Task: estimate the rev-vdW-DF2 result for the band of the bend of OH bonded to Hf and Si (one mode per cell) at the reacting site after the step Hf-O-H* + TiCl4 → Hf-O-TiCl3* + HCl (earlier: HfCl4 binds at O-H and loses Cl as HCl, then H2O replaces the grafted group's Cl with OH, releasing HCl (three times)) on α-cristobalite SiO₂(101) surface with 4.9 single silanol groups per nm² (1.6 nm² supercell) (remark: such values missed their lab check in r2SCAN+rVV10; the product may have lower forms).
Answer: harmonic wavenumber 1103 cm-1